{"compound": "amorphous InGaZnO4", "system": "O atom (bonded to 2 In, 1 Ga and 1 Zn; 3.26 Å from the defect) at an O vacancy holding one H (charge -1; as H on metal; the missing O was bonded to 1 In, 1 Ga and 1 Zn; nearest metals In at 1.6 Å, Ga at 1.7 Å, Zn at 2.5 Å, Zn at 2.7 Å and Ga at 3.7 Å)", "method": "r2SCAN", "remark": "such values missed their lab check; a learned potential made the glass; metals trap two of the electrons, and in HSE06 such forms are almost never as stable as charge +1", "quadrupole coupling C_Q of ¹⁷O [MHz]": 3.76, "field-gradient asymmetry η": 0.68}